DFT results

r2SCAN meta-GGA run on tetragonal AlGa₄N₄As in I4̄m2, tetragonal, at 10 GPa finished: lowest optical phonon frequency at Γ (imaginary shown as negative) = 73.21 cm⁻¹